DFT results

Within HISS, an O-vacancy defect with NH added, near the a-Al2O3/a-In3GaZn2O8 heterointerface (within non-crystalline In3GaZn2O8, 0.4 Å from interface no. 1) (remark: one site in one model; a metastable level in HSE06; the passivant doesn't stay bonded at the defect; includes a wider rearrangement of the stack; its depth differs with its charge; the same calculation in HSE06 missed its lab check) is found to have an E(+4/+3) − E_V, with E_V of amorphous In3GaZn2O8 of 1.34 eV. Si replacing Hf near the interface of an amorphous HfO2 layer on amorphous In3GaZn2O8 (at a depth of 2.5 Å in amorphous HfO2 from interface 1, 8-fold coordinated by O) was studied in HISS (remark: one site in one model; a metastable level in HSE06; involves a charge at which the stack's own anions bond to each other; not converged with the cell's size; the same calculation in HSE06 missed its lab check), where its E(+4/+3) − E_V, with E_V of amorphous In3GaZn2O8 equals 0.86 eV.